fluorinated (-111) facet of m-ZrO2 carrying 18.0 F per square nanometre, reaction Zr* + 4 F* + 2 H2(g) → Zr vacancy + ZrH2F2(g) + 2 HF(g) at a top Zr atom (originally bonded to 6 F; already out on the surface, 6.4 Å from its lattice site), in a rebuilt form of the surface, 1.33 nm² cell; HSE06-D3(BJ)//r2SCAN+rVV10 (remark: r2SCAN+rVV10 missed its lab check on which materials etch; the surface has many rebuilt forms, and lower ones may exist; the surface is metastable, as it has a lower form); overall reaction energy per atom removed: 6.71 eV
α-AlF3(01-12) (CN = 5 site), reaction Al* + 3 F* + 3 CH3COOH(g) → Al vacancy + Al(CH3COO)3(g) + 3 HF(g) at a top Al atom (originally bonded to 5 F), 1.92 nm² cell; ωB97M-V//r2SCAN+rVV10 (remark: r2SCAN+rVV10 missed its lab check on which materials etch); overall reaction energy per atom removed: 5.04 eV